With r2SCAN+rVV10, we obtain for a Sn-on-S substitution in CdI2-type hafnium(IV) sulfide (remark: this charge state isn't settled) a nearest-neighbour Sn–S distance, charge state +4 of 2.58 angstrom, a Sn dopant offset from the lattice site at q = +4 of 1.36 angstrom, a nearest-neighbour Sn–Hf distance, charge state 0 of 2.95 angstrom, a Sn dopant offset from the lattice site at q = 0 of 0.54 angstrom, a nearest-neighbour Sn–Hf distance, charge state -1 of 2.87 angstrom and a Sn dopant offset from the lattice site at q = -1 of 0.57 angstrom. Calculations on a Sn-on-Cd substitution in cubic cadmium(II) sulfide (space group #216) with r2SCAN meta-GGA (remark: this charge state isn't settled) yield a nearest-neighbour Sn–S distance, charge state +2 of 2.42 angstrom, a Sn dopant offset from the lattice site at q = +2 of 0.00 angstrom, a nearest-neighbour Sn–S distance, charge state +1 of 2.57 angstrom and a Sn dopant offset from the lattice site at q = +1 of 0.05 angstrom. With r2SCAN+rVV10, we obtain for a Sn-on-Pb substitution in B1 lead sulphide a nearest-neighbour Sn–S distance, charge state +2 of 2.59 angstrom and a Sn dopant offset from the lattice site at q = +2 of 0.01 angstrom.